First-principles data

Calculations on AlCl₃ on unpassivated GaN(10-10) (coverage 1.01 per nm², intact) with r2SCAN+rVV10 (remark: not checked against measurements; at best metastable, as a reacted form is lower in r2SCAN+rVV10) yield an energy of adsorption from half an isolated Al₂Cl₆ molecule of -2.74 eV.
With PBEsol ΔSCF on r2SCAN+rVV10 geometries, we obtain for a surface O atom (bonded to 2 Zr, and to Zr of the adsorbate; 0.4 Å below the adsorbate-free surface's top heavy atom) beside the adsorbed product of the step (O)2Zr(C5H5)(NMe2)* + H2O → (O)2Zr(C5H5)(OH)* + HNMe2 (earlier: ZrCp(NMe2)3 binds at O-H and loses NMe2 as HNMe2, then the grafted group loses NMe2 as HNMe2 to another O-H) on hydroxylated monoclinic ZrO2(-111), with 4.5 bridging OH per nm² (coverage 0.75 per nm²) (remark: its lab check passed, but had no case like this; the product may have lower forms) an O 1s binding energy (referenced to the vacuum level of the adsorbate-free surface, calibrated to one measured line) of 534.53 eV and a ΔEB(O 1s) relative to the substrate line of -0.30 eV.